Calculated properties

NbC(100) deposited on HoAs(100) by r2SCAN+rVV10 => work of separation (WoS) 1.11 J m⁻², shortest interatomic distance across the interface 2.56 angstrom, work function difference (NbC minus HoAs) -0.32 eV
Cu3Sn(100) deposited on SiO2(100) [I-42d] by r2SCAN+rVV10 => shortest interatomic distance across the interface 2.02 angstrom
β-Ga1.75In0.25O3/β-Ga2O3 heterojunction, coherently strained to (001)-oriented β-Ga2O3 by a dielectric-dependent hybrid + SOC (remark: this method failed a lab check: barrier for holes) => valence band lineup (β-Ga1.75In0.25O3 measured from β-Ga2O3) 0.010 eV
B-terminated TaB2(0001) (aluminium diboride type)/In(101) interface by r2SCAN+rVV10 => interfacial cleavage energy 1.70 J m⁻², W_ad (capped at 2γ_metal) 1.03 J m⁻², contact angle 0 degrees, film–substrate separation 2.42 angstrom
Sb2S3(100) deposited on AgGaTe2(101) by r2SCAN+rVV10 => work of separation (WoS) 0.22 J m⁻², shortest interatomic distance across the interface 2.66 angstrom, interfacial dipole -0.33 eV
MgSe0.125S0.875/Al0.25In0.75P heterojunction, coherently strained to (110)-oriented Ge by HSE06 + SOC => valence band lineup (MgSe0.125S0.875 measured from Al0.25In0.75P) -1.917 eV, calculated band gap E_g of MgSe0.125S0.875 4.235 eV, calculated band gap E_g of Al0.25In0.75P 1.922 eV
P63/mmc Ti3Al(0001) on P4/mmm NbIr(101) by r2SCAN+rVV10 => work of separation (WoS) 5.11 J m⁻², shortest interatomic distance across the interface 2.57 angstrom, work function difference (Ti3Al minus NbIr) 0.02 eV
crystalline Mg electrode on amorphous Al2O3 by r2SCAN with HSE06 band edges (remark: a learned potential made the glass; doubtful) => p-type Schottky barrier height 4.946 eV
monolayer WS2 covered by amorphous GaN0.14O1.29 by r2SCAN with hybrid band edges (remark: a learned potential made the glass; this method failed its lab check) => conduction band offset (CBO, GaN0.14O1.29 minus WS2) -0.213 eV, valence band offset (VBO, barrier for holes from WS2 into GaN0.14O1.29) 2.412 eV
RbI(100) deposited on SiGe(110) by r2SCAN+rVV10 => work of separation (WoS) 0.25 J m⁻², shortest interatomic distance across the interface 2.66 angstrom, interfacial dipole -0.99 eV
hexagonal La(0001) deposited on InS(010) by r2SCAN+rVV10 (remark: this method failed a lab check: work of separation) => work of separation (WoS) 2.71 J m⁻²
R-3 MnTiO3(0001) on Fm-3m SnTe(111) by r2SCAN+rVV10 => work of separation (WoS) 0.57 J m⁻², shortest interatomic distance across the interface 2.36 angstrom, interfacial dipole -0.80 eV
P4mm BaTiO3(110) on Fddd Sc2Te3(001) by r2SCAN+rVV10 => work of separation (WoS) 1.29 J m⁻², shortest interatomic distance across the interface 1.90 angstrom, interfacial dipole -0.78 eV
Li3PO4(110) (lithiophosphate type)/Pb(111) interface by r2SCAN+rVV10 with HSE06 band edges => n-type Schottky barrier height 4.64 eV
YSi contact to Si(100), with segregated Pt by DFT (r2SCAN) => interfacial energy 0.35 J m⁻²
4H-SiC covered by amorphous Ca0.6Si0.4O1.4 by r2SCAN with hybrid band edges (remark: a learned potential made the glass) => valence band offset (VBO, barrier for holes from 4H-SiC into Ca0.6Si0.4O1.4) 2.768 eV